Simulation summary

With DFT-LDA, we obtain for the (110) surface of Y2PdGa in Fm-3m (5.0 Å film) a work function of 3.4 eV.

Calculations on the (11-20) surface of NiCu5 in P-3m1 (7.5 Å film) with HSE (remark: doubtful) yield a work function of 4.3 eV.

Calculations on the hexagonal CrMo2CN2(11-20) surface in P-6m2 (t_film = 4.2 Å) with GGA-PBEsol yield a work function of 4.2 eV.

Calculations on the (11-20) surface of W2MoCrN4 in P-6m2 (7.0 Å film) with HSEsol yield a work function of 4.5 eV.

With r²SCAN, we obtain for a (001)-oriented film of Ca3Ni4In4 (~8 Å thick, indexed on the ordered crystal's axes, outermost In replaced by Tl) a work function of 4.1 eV.

With rVV10, we obtain for a free-standing 2D crystal of trigonal PtPdTe3Se in P3m1 (N = 3 layers) (remark: doubtful) a work function of 5.5 eV.

Calculations on a (10-10) film of CoPd (about 9 Å thick ({211} on the underlying cubic axes), with Pt for the outermost Pd) with TM yield a work function of 5.0 eV.

Calculations on a (101)-oriented film of Sc2Sb (~7 Å thick, outermost Sc replaced by Cu) with GGA-PBEsol yield a work function of 4.4 eV.

With GGA-PBEsol, we obtain for the orthorhombic CaAg2Ga(100) surface in Pnma (t_film = 11.6 Å) a work function of 2.8 eV.

With N12, we obtain for the tetragonal SrPtCuAs2(100) surface in P4/nmm (t_film = 4.3 Å) a work function of 3.3 eV.

Calculations on the tetragonal MgHfPt2Sb2(110) surface in I-42d (t_film = 11.1 Å) with DFT-LDA yield a work function of 4.5 eV.

Calculations on the hexagonal ordered Hf0.25Zr0.5Ti0.25N(11-20) surface in P-6m2 (t_film = 4.6 Å) with r²SCAN yield a work function of 3.7 eV.

Calculations on a (010) film of Mn3Fe2Co (about 8 Å thick (on the ordered crystal's own axes), with Pt for the outermost Mn) with GGA-PBEsol (remark: doubtful) yield a work function of 5.0 eV.

With GGA-PBEsol, we obtain for the trigonal Sc2Pt3Sn(10-10) surface in P-3m1 (t_film = 11.9 Å) a work function of 4.1 eV.

Calculations on the trigonal Zr2Pd4ZnAl(10-10) surface in P-3m1 (t_film = 7.4 Å) with HSE yield a work function of 3.8 eV.

With optB88-vdW, we obtain for the (110) surface of Rh2ZnGe in Fm-3m (6.3 Å film) a work function of 5.0 eV.

With N12, we obtain for the orthorhombic Zr2Al3(100) surface in Fdd2 (t_film = 11.9 Å) a work function of 3.6 eV.

With HSE, we obtain for a (001)-oriented film of TaRh (film thickness ca. 11 Å, {0001} surface in the underlying hexagonal setting, Co substitution at the outermost Rh positions) a work function of 4.4 eV.

Calculations on the tetragonal BaAg4Sb2(100) surface in P4_2/mnm (t_film = 4.2 Å) with vdW-DF3-opt2 (remark: doubtful) yield a work function of 4.2 eV.

Calculations on the tetragonal BaCuGa3(100) surface in I4mm (t_film = 4.4 Å) with r²SCAN yield a work function of 3.3 eV.

Calculations on the tetragonal Y2NBi(100) surface in P4/nmm (t_film = 11.3 Å) with r²SCAN yield a work function of 3.3 eV.

Calculations on the (101) surface of Rh4Pt in I4/m (9.7 Å film) with HSE yield a work function of 4.7 eV.

Calculations on the (100) surface of Sc4SiPS2 in I-4m2 (5.2 Å film) with r²SCAN+rVV10 yield a work function of 3.6 eV.

With GGA-PBEsol, we obtain for the cubic LiCu2Si(110) surface in Fm-3m (t_film = 4.0 Å) a work function of 3.6 eV.

With r²SCAN, we obtain for the (001) surface of Zr2AuC in Cmcm (9.3 Å film) a work function of 3.8 eV.

With r²SCAN, we obtain for a (100)-oriented film of ordered Hf0.5Zr0.5TaSi (~8 Å thick, outermost Ta replaced by V) a work function of 4.2 eV.

With GGA-PBEsol, we obtain for the tetragonal RhNi(100) surface in I4_1/amd (t_film = 3.6 Å) a work function of 5.2 eV.

Calculations on the hexagonal manganese monogermanide(10-10) surface in P6/mmm (t_film = 15.9 Å) with HISS (remark: doubtful) yield a work function of 4.4 eV.

With r²SCAN, we obtain for a (11-20) film of BaPdAs (about 9 Å thick, with Co for the outermost Pd) a work function of 3.1 eV.

Calculations on the tetragonal SrAu2Sn2(100) surface in P4/nmm (t_film = 9.3 Å) with r²SCAN yield a work function of 3.9 eV.

With HSE, we obtain for the orthorhombic YNbN2(100) surface in Pnma (t_film = 14.0 Å) (remark: doubtful: this k-mesh is coarse for a metal) a work function of 3.9 eV.

Calculations on the monoclinic La3Ni4Si2(010) surface in C2/m (t_film = 4.0 Å) with GGA-PBEsol yield a work function of 3.0 eV.